First-principles data

When InPb3Rh2(001) (Fmm2, #42) (sites: 2) is calculated with the study of adsorption in the RPA (on RPBE's orbitals and structures), the ΔE_RPA(top − best non-top site) for CO is -0.07 eV.

When the (111) surface of NiSi2 (Fm-3m) is calculated with the study of adsorption in the RPA (on RPBE's orbitals and structures), the ΔE_RPA(top − best non-top site) for CO is -0.14 eV.

When MgNiSi(001) (P4/nmm, #129) (sites: 2) is calculated with the study of adsorption in the RPA (on RPBE's orbitals and structures), the ΔE_RPA(top − best non-top site) for CO is 0.32 eV.

When GaRu2Zr(111) (P4/mmm, #123) (sites: 2) is calculated with the study of adsorption in the RPA (on RPBE's orbitals and structures), the ΔE_RPA(top − best non-top site) for CO is -0.19 eV.

We ran the study of adsorption in the RPA (on RPBE's orbitals and structures) on the (111) surface of Ir2GaAl (P4/mmm) (sites: 2) and found that its ΔE_RPA(top − best non-top site) for CO is -0.59 eV.

When RhTiZn(11-20) (P-3m1, #164) is calculated with the study of adsorption in the RPA (on RPBE's orbitals and structures), the ΔE_RPA(top − best non-top site) for CO is 0.52 eV.

We ran the study of adsorption in the RPA (on RPBE's orbitals and structures) on Al2NiPd(102) (P4/mmm, #123) (sites: 2) and found that its ΔE_RPA(top − best non-top site) for CO is -0.39 eV.

We ran the study of adsorption in the RPA (on RPBE's orbitals and structures) on Ru3W(0001) (P-6m2, #187) and found that its ΔE_RPA(top − best non-top site) for CO is -0.15 eV.

When Au2CTa2(0001) (P-3m1, #164) (sites: 2) is calculated with the study of adsorption in the RPA (on RPBE's orbitals and structures), the ΔE_RPA(top − best non-top site) for CO is -0.38 eV.

When MgRuSi(001) (P4/nmm, #129) (sites: 2) is calculated with the study of adsorption in the RPA (on RPBE's orbitals and structures), the ΔE_RPA(top − best non-top site) for CO is -0.14 eV.

We ran the study of adsorption in the RPA (on RPBE's orbitals and structures) on CaN2Ta(10-14) (R-3m, #166) (sites: 2) and found that its ΔE_RPA(top − best non-top site) for CO is 0.31 eV.

When the (110) surface of NiBe (Pm-3m) (sites: 2) is calculated with the study of adsorption in the RPA (on RPBE's orbitals and structures), the ΔE_RPA(top − best non-top site) for CO is -0.14 eV.

When L12 Pt3Ti(111) (sites: 2) is calculated with the study of adsorption in the RPA (on RPBE's orbitals and structures), the ΔE_RPA(top − best non-top site) for CO is -0.03 eV.

When the (0001) surface of ThHfPd6 (P63/mmc) (sites: 2) is calculated with the study of adsorption in the RPA (on RPBE's orbitals and structures), the ΔE_RPA(top − best non-top site) for CO is 0.08 eV.

When the (001) surface of Ru3PdAl4 (Pmmm) is calculated with the study of adsorption in the RPA (on RPBE's orbitals and structures), the ΔE_RPA(top − best non-top site) for CO is -0.50 eV.

We ran the study of adsorption in the RPA (on RPBE's orbitals and structures) on Ge3Ni7(100) (C2/m, #12) and found that its ΔE_RPA(top − best non-top site) for CO is 0.10 eV.

We ran the study of adsorption in the RPA (on RPBE's orbitals and structures) on AgPt3(0001) (R-3m, #166) and found that its ΔE_RPA(top − best non-top site) for CO is -0.05 eV.

We ran the study of adsorption in the RPA (on RPBE's orbitals and structures) on AuCa2Ni(001) (Amm2, #38) (sites: 2) and found that its ΔE_RPA(top − best non-top site) for CO is -0.03 eV.

When C2WZr(10-14) (R-3m, #166) (sites: 2) is calculated with the study of adsorption in the RPA (on RPBE's orbitals and structures), the ΔE_RPA(top − best non-top site) for CO is -0.24 eV.

When AlLiPd2(110) (Fm-3m, #225) (sites: 2) is calculated with the study of adsorption in the RPA (on RPBE's orbitals and structures), the ΔE_RPA(top − best non-top site) for CO is 0.05 eV.

When the (0001) surface of RhPb (P6/mmm) (sites: 2) is calculated with the study of adsorption in the RPA (on RPBE's orbitals and structures), the ΔE_RPA(top − best non-top site) for CO is 0.53 eV.

When Rh(111) (Fm-3m, #225) is calculated with the study of adsorption in the RPA (on RPBE's orbitals and structures), the ΔE_RPA(top − best non-top site) for CO is -0.14 eV.

When Au4NiPd4Ta(010) (Cmmm, #65) (sites: 2) is calculated with the study of adsorption in the RPA (on RPBE's orbitals and structures), the ΔE_RPA(top − best non-top site) for CO is -0.24 eV.

When AlNiSi(111) (F-43m, #216) (sites: 2) is calculated with the study of adsorption in the RPA (on RPBE's orbitals and structures), the ΔE_RPA(top − best non-top site) for CO is -0.42 eV.